MACE-MPA-0 (machine-learned potential) run on Ti4S6TeSe [Cm, no. 8] (remark: doubtful: it includes the strain energy of another functional's geometry) finished: formation energy = -1.2 eV per atom
MACE-MPA-0 (machine-learned potential) run on InAl2NAs2 [Cm, no. 8], sulfur-for-nitrogen substitution, 1 in 6 finished: substitution energy = -0.4 eV
PBEsol+SOC run on CoTeBr [Pmmn, no. 59], two-dimensional (2D) nanosheet, 1 layer finished: net magnetic moment = 0.0 μB per atom
r²SCAN+D3(BJ) run on Hf2Zr2S5Te3 [Pm, no. 6], two-dimensional (2D) nanosheet, 2 layers finished: density of states within about 0.2 eV of the Fermi level = 0.103 states/eV per atom
optB88-vdW run on NbCrMo [Imma, no. 74] (remark: doubtful: it includes the strain energy of another functional's geometry) finished: formation energy = 0.1 eV per atom
HSE06 hybrid DFT run on MgZn7O8 [C2, no. 5], neutral oxygen vacancy (site 3 of 4), 32-atom cell finished: theoretical widest gap near the Fermi level = 2.707 eV, theoretical gap between filled and empty levels = 2.707 eV
r2SCAN meta-GGA run on Co21B6Sn2 [Fm-3m] (remark: doubtful) finished: formation energy = -0.1 eV per atom
PET-MAD-S 1.6+D3(BJ) (machine-learned potential) run on Na4InBr5 [I4/m], (100) surface, 4.8 Å film finished: surface energy = 0.3 J/m²
HSE06 hybrid DFT run on Cd3PI3 [Pm, no. 6] finished: theoretical widest gap near the Fermi level = 2.197 eV, theoretical gap between filled and empty levels = 2.197 eV
r²SCAN+D3(BJ) run on Ti3Ga [Pm-3n, no. 223], aluminum-for-gallium substitution, 1 in 8 finished: substitution energy = 0.5 eV
r2SCAN meta-GGA run on TiWNi2Si2 [P21/m, no. 11] finished: lattice constant a = 6.083 Å, lattice constant b = 3.621 Å, lattice constant c = 6.927 Å, density = 8.823 g/cm³, mean distance to the nearest neighbour = 2.366 Å, β of the conventional cell = 91.18 °
HSE06 hybrid DFT run on Ge3Si2C [P3m1], (11-20) surface, 7.3 Å film finished: theoretical band gap = 0.3 eV